First-principles data

The Bi_Si–v_Si center in silicon (most stable configuration of each charge state) was studied in HSE06 hybrid DFT (remark: the spin is unsure), where its (+1/0) charge transition level above the VBM at -1.5% hydrostatic volume change equals 0.190 eV, its (+1/0) charge transition level above the VBM at +1.5% hydrostatic volume change equals 0.201 eV, its charge transition level ε(+1/0) relative to the VBM at +2% biaxial strain in the (001) plane, most favorable defect orientation equals 0.017 eV, its Fermi level above E_V at which the stable charge state changes between +1 and 0, for the lowest-energy defect orientation at -1% strain under uniaxial stress along [110] equals 0.177 eV and its Fermi level above E_V at which the stable charge state changes between +1 and 0, for the lowest-energy defect orientation at +1% strain under uniaxial stress along [110] equals 0.181 eV. Ga on Al's site next to a vacancy of O in θ-Al2O3 [C2/m] (in its lowest form at each charge) was studied in HSE06 hybrid DFT (remark: the supercell may bias an open shell's anisotropy; not checked against measurements), where its (0/-1) charge transition level above the VBM at -1.5% hydrostatic volume change equals 6.389 eV, its (0/-1) charge transition level above the VBM at +1.5% hydrostatic volume change equals 6.281 eV, its ε(0/-1) − E_VBM at -2% biaxial (001) strain equals 6.404 eV, its defect level E(0/-1) − E_v, uniaxially stressed along [100] to -1% strain equals 6.324 eV and its defect level E(0/-1) − E_v, uniaxially stressed along [100] to +1% strain equals 6.349 eV.